We ran transition-state theory on r2SCAN+rVV10 on one He atom in GeO2 with an amorphous structure (at one cell's bottleneck, in a ring of 8 Ge and 8 O atoms, centred 2.24 Å from the nearest atom of the undisturbed glass, closest contact He to O 2.38 Å) (remark: not checked against measurements; a learned potential made the glass; uncertain by an order of magnitude or more; a real film may be far more permeable) and found that its decadic logarithm of the gas permeability coefficient in mol·m⁻¹·s⁻¹·Pa⁻¹ for that cell at infinite dilution and 25 °C is -16.1, its decadic logarithm of the gas permeability coefficient in mol·m⁻¹·s⁻¹·Pa⁻¹ for that cell at infinite dilution and 200 °C is -15.0 and its decadic logarithm of the gas permeability coefficient in mol·m⁻¹·s⁻¹·Pa⁻¹ for that cell at infinite dilution and 400 °C is -14.4.

When one N2 molecule in Al3O3N with an amorphous structure (at one cell's bottleneck, in a ring of 5 Al, 2 N and 3 O atoms, centred 2.01 Å from the nearest atom of the undisturbed glass, closest contact N to O 2.15 Å) is calculated with transition-state theory on r2SCAN+rVV10 (remark: not checked against measurements; a learned potential made the glass; bonds of the glass change; for the intact gas, which may also react with the glass; the gas is partly an ion, which semilocal DFT favours; a lower path may be missing; uncertain by an order of magnitude or more; a real film may be far more permeable), the decadic logarithm of the gas permeability coefficient in mol·m⁻¹·s⁻¹·Pa⁻¹ for that cell at infinite dilution and 25 °C is -108.5, the decadic logarithm of the gas permeability coefficient in mol·m⁻¹·s⁻¹·Pa⁻¹ for that cell at infinite dilution and 200 °C is -74.3 and the decadic logarithm of the gas permeability coefficient in mol·m⁻¹·s⁻¹·Pa⁻¹ for that cell at infinite dilution and 400 °C is -57.0.

When one N2 molecule in ZrSiO4 with an amorphous structure (single-cell bottleneck, center-to-nearest-atom distance 1.91 Å in the pristine glass, closest approach 2.21 Å between N and O) is calculated with transition-state theory on r2SCAN+rVV10 (remark: not checked against measurements; a learned potential made the glass; bonds of the glass change; what the saddle joins is unconfirmed; the barrier is only a lower bound for its path; uncertain by an order of magnitude or more; a real film may be far more permeable), the decadic logarithm of the gas permeability coefficient in mol·m⁻¹·s⁻¹·Pa⁻¹ for that cell at infinite dilution and 25 °C is -53.2, the decadic logarithm of the gas permeability coefficient in mol·m⁻¹·s⁻¹·Pa⁻¹ for that cell at infinite dilution and 200 °C is -39.4, the decadic logarithm of the gas permeability coefficient in mol·m⁻¹·s⁻¹·Pa⁻¹ for that cell at infinite dilution and 400 °C is -32.3 and the decadic logarithm of the gas permeability coefficient in mol·m⁻¹·s⁻¹·Pa⁻¹ for that cell at infinite dilution and 900 °C is -25.1.

When one Ne atom in TiSi2O6 with an amorphous structure is calculated with transition-state theory on r2SCAN+rVV10 (remark: not checked against measurements; a learned potential made the glass; uncertain by an order of magnitude or more; a real film may be far more permeable), the median log10 gas permeability over 5 cells (mol·m⁻¹·s⁻¹·Pa⁻¹, dilute limit, 25 °C) is -20.2, the median log10 gas permeability over 5 cells (mol·m⁻¹·s⁻¹·Pa⁻¹, dilute limit, 200 °C) is -17.8, the median log10 gas permeability over 5 cells (mol·m⁻¹·s⁻¹·Pa⁻¹, dilute limit, 400 °C) is -16.5 and the median log10 gas permeability over 5 cells (mol·m⁻¹·s⁻¹·Pa⁻¹, dilute limit, 900 °C) is -15.3.